| Formula | Space group | Case | Functional | Remark | Result |
|---|---|---|---|---|---|
| AuCa2Co3 | R-3m, No. 166 | - | vdW-DF-C09 | - | net moment 0.59 μB per atom |
| FH5Rb2Si | I4mm, No. 107 | - | AM05 | without LO-TO splitting | top optical phonon 1774 cm⁻¹ |
| CoMg3O4 | Cmmm, No. 65 | - | r2SCAN | doubtful: the run may have ended in a false, metastable or unconverged electronic or spin state | mean electron mass 1.70 electron masses |
| Cd4La3Pd8Y | R-3m, No. 166 | - | PET-OMat-S (machine-learned potential) | - | energy of formation -0.69 eV per atom |
| O6Pb2SnZr | Pmm2, No. 25 | -1% biaxial strain in the (001) plane | HSE06 | - | mean electron mass 0.35 electron masses |
| Cr4MoNb2Ta | Pmmm, No. 47 | - | r2SCAN | - | density of states within about 0.2 eV of the Fermi level 0.632 states/eV per atom; shear modulus (Hill average) 79.31 GPa; Young's modulus (Hill average) 212.8 GPa; Poisson's ratio (Hill average) 0.342; longitudinal speed of sound in a polycrystal 5.843 km/s; transverse speed of sound in a polycrystal 2.866 km/s |
| AsHgN | P3m1, No. 156 | - | RPA@r2SCAN | doubtful: it includes the strain energy of another functional's geometry | energy of formation 0.45 eV per atom |
| GeMn3Te4 | I-42m, No. 121 | on the lattice of Cu3GeTe4 | HSE06 | - | density of states within about 0.2 eV of the Fermi level 0.347 states/eV per atom; spin polarisation near the Fermi level -0.90 %; largest spin moment on one atom 4.399 μB |
| AsCrSe | Pca21, No. 29 | spins up-up-down-down | HLE17 | - | net moment 0.00 μB per atom |
| ordered Ba0.5Ca0.5TiO3 | Amm2, No. 38 | +1.5% biaxial strain in the (010) plane | rigid-ion Morse (force field) | doubtful | volume 12.4 Å³ per atom |
| Hf3PtS2Se6 | P2/m, No. 10 | - | HSE06+D3 | - | volume 23.9 Å³ per atom |
| Cu2Se3Si | Cmc21, No. 36 | - | PET-OMAD-S (machine-learned potential) | - | volume 20.3 Å³ per atom |